compound, symmetry, system, functional, ionisation energy [eV], lab value
wurtzite GaAs, P63mc, "(10-10) surface, 13.8 Å film", PBE+D3(BJ), 4.69, GaAs (F-43m): ionisation energy 5.47 eV (vacuum-cleaved surface)
rhombohedral MgN2Zr(11-20) surface, No. 166, 9.7 Å film, PBEsol, 3.66, -
Al3PAs2, P3m1, "(11-20) surface, 4.0 Å film", PBE, 5.77, -
rhombohedral Bi2Te3, No. 166, "sheet, 2 layers", HSE06, 5.22, Bi2Te3 (R-3m): ionisation energy 5.3 eV (photoemission threshold)